{"formula": "Ba2HfTiO6", "sg": "P4mm", "case": "aluminum substitutional on titanium, in the growth regime where the defect forms most readily", "xc": "r2SCAN with HSE06 band edges", "formation energy with Fermi level in mid gap [eV]": 0.42}
{"formula": "Cs2Cu2F7", "sg": "C2/m", "xc": "r2SCAN shifted to the HSE06 gap", "direct absorption at 589 nm [per μm]": 7.6}
{"formula": "Gd2YMg3AuGa2", "sg": "Amm2", "case": "197Au Mössbauer spectroscopy", "xc": "DFT (r2SCAN)", "quadrupole splitting (Au) [mm/s]": 0.49, "field gradient Vzz (Au) [×10²¹ V/m²]": 4.61, "field gradient's asymmetry (Au)": 0.16}
{"formula": "Sm3Ir", "sg": "Pnma", "xc": "DFT (r2SCAN)", "energy of formation [eV per atom]": -0.55}
{"formula": "Ba2ZnN2", "sg": "I4/mmm", "case": "La on Ba's site, in the growth that favours it most", "xc": "r2SCAN with HSE06 band edges", "remark": "further charges may be stable", "formation energy with Fermi level in mid gap [eV]": -0.20}
{"formula": "Ti3Sn7O20", "sg": "Cmmm", "case": "free carriers (electrons)", "xc": "HSE06 + SOC", "highest power factor over relaxation time (900 K) [×10¹⁰ W/(m K² s)]": 17}
{"formula": "CaZrO3", "sg": "Cmcm", "case": "mobile holes (h⁺)", "xc": "HSE06 + SOC", "Seebeck coefficient at 900 K (doping 1e+18 per cm³) [μV/K]": 884, "Seebeck coefficient at 900 K (doping 1e+19 per cm³) [μV/K]": 686, "Seebeck coefficient at 900 K (doping 1e+20 per cm³) [μV/K]": 488, "Seebeck coefficient at 900 K (doping 1e+21 per cm³) [μV/K]": 292}
{"formula": "In2O3", "sg": "Pbcn", "case": "nitrogen substitutional on oxygen, crystallographic site 8d, x/a = 0.15, y/b = 0.39, z/c = 0.4", "xc": "r2SCAN with HSE06 band edges", "zero phonon line (hole capture at charge -1) [eV]": 2.11, "relaxation energy (hole capture at charge -1) [eV]": 0.79, "mean phonon energy (hole capture at charge -1) [meV]": 44, "lower bound on the Huang Rhys factor (hole capture at charge -1)": 18.0, "classical barrier to nonradiative capture (hole capture at charge -1) [eV]": 0.55, "emission peak if radiative (hole capture at charge -1) [eV]": 1.32}
{"formula": "CuZn2AlS4", "sg": "I-42m", "case": "dysprosium substitutional on copper", "xc": "r2SCAN with HSE06 band edges", "remark": "further charges may be stable; 4f levels left out", "transition level above valence band (+2/0) [eV]": 2.21, "transition level below conduction band (+2/0) [eV]": 0.87}
{"formula": "IrSe2", "sg": "Pnma", "case": "193Ir Mössbauer spectroscopy", "xc": "DFT (r2SCAN)", "quadrupole splitting (Ir) [mm/s]": 1.87, "field gradient Vzz (Ir) [×10²¹ V/m²]": 11.3, "field gradient's asymmetry (Ir)": 0.68}
{"formula": "SrBi6O4(PO4)4", "sg": "P-1", "case": "vanadium substitutional on bismuth, Wyckoff 2i, x = 0.33, y = 0.13, z = 0.51, growth conditions giving the defect its lowest formation energy", "xc": "r2SCAN with HSE06 band edges", "formation energy with Fermi level in mid gap [eV]": 1.09}
{"formula": "NiMn2N2", "sg": "I4/mmm", "xc": "r2SCAN + SOC", "orbital moments (spins along c, Mn) [μB]": -0.008, "orbital moments (spins along [110], Mn) [μB]": -0.002}
{"formula": "Ba5AuP", "sg": "P21/m", "case": "197Au Mössbauer spectroscopy", "xc": "r2SCAN+rVV10", "quadrupole splitting (Au) [mm/s]": -1.58, "field gradient Vzz (Au) [×10²¹ V/m²]": -14.8, "field gradient's asymmetry (Au)": 0.24}
{"formula": "Sr9In4", "sg": "I4/m", "xc": "DFT (r2SCAN)", "plasma frequency [eV]": 0.97, "rms Fermi velocity [×10⁵ m/s]": 1.44, "resistivity times mean free path [×10⁻¹⁶ Ω m²]": 84.9, "lowest plasma frequency [eV]": 0.83, "highest plasma frequency [eV]": 1.19, "resistivity times mean free path along best axis [×10⁻¹⁶ Ω m²]": 57.7}
{"formula": "Y3ONS2", "sg": "C2/m", "case": "fluorine substitutional on sulfur, Wyckoff 4i, x = 0.22, y = 0, z = 0.15, growth conditions giving the defect its lowest formation energy", "xc": "r2SCAN with HSE06 band edges", "remark": "further charges may be stable", "formation energy with Fermi level at valence band top (charge +1) [eV]": -1.53, "formation energy with Fermi level at valence band top (charge 0) [eV]": 1.63}
{"formula": "Bi8AuAsCl9", "sg": "P21/c", "case": "197Au Mössbauer spectroscopy", "xc": "r2SCAN+rVV10", "quadrupole splitting (Au) [mm/s]": -2.65, "field gradient Vzz (Au) [×10²¹ V/m²]": -25.0, "field gradient's asymmetry (Au)": 0.03}
{"formula": "CuTi on a-SiO2", "xc": "DFT (r2SCAN)", "remark": "a learned potential made the glass", "unrelaxed work of separation [J/m²]": 1.553}
{"formula": "Fe5Sb2", "sg": "Ibam", "xc": "r2SCAN + SOC", "orbital moments (spins along c, Sb) [μB]": 0.007, "orbital moments (spins along a, Sb) [μB]": 0.008}
{"formula": "Sc3MnCu2", "sg": "P4/mmm", "xc": "r2SCAN + SOC", "magnetic anisotropy constant [MJ/m³]": 0.052, "magnetic anisotropy energy [meV per magnetic atom]": 0.034}
{"formula": "FeSe2(001)/SnNb2O6(100)", "xc": "r2SCAN+rVV10 with HSE06 band edges", "valence offset (film less substrate) [eV]": 0.81, "conduction offset (film less substrate) [eV]": -0.11}
{"formula": "Pmmn TaNi3(100) on Pm-3m SrMg(111)", "xc": "r2SCAN+rVV10", "remark": "the work of separation and contact potential missed their lab checks", "contact potential [eV]": 1.76}
{"formula": "amorphous Ti45Zr27Cu22Ni6", "xc": "DFT (r2SCAN)", "remark": "a learned potential made the glass; the density missed its lab check", "mean coordination by solid-angle shells": 12.250, "mean bond length by solid-angle shells [Å]": 2.897}
{"formula": "Sc3TiCo2", "sg": "Cmcm", "xc": "DFT (r2SCAN)", "Curie Weiss temperature [K]": 72}
{"formula": "LaCe3B24", "sg": "P4/mmm", "xc": "DFT (r2SCAN)", "energy above hull [meV/atom]": 0.0, "states at Fermi level [per eV per atom]": 0.15, "unenhanced Sommerfeld coefficient [mJ/(mol K²)]": 9.8}